Calculated properties

compound & symmetry & system & theory & result \\
\hline
Hg3InGa2Te3I3 & No. 157 & - & MACE-MPA-0+D3(BJ) (machine-learned potential) & enthalpy of formation -0.4 eV atom⁻¹ \\
HfZr4Zn & No. 123 & - & r2SCAN+SOC & D(E) averaged from about 0.2 eV below to about 0.2 eV above EF 1.231 states/eV per atom \\
(110)-oriented gallium arsenate surface & No. 20 & 10.0 Å film & PBEsol & surface energy σ 0.6 J m-2 \\
Cr2Ru4BeSn & No. 123 & - & HSE06 & computed energy gap 0.0 eV \\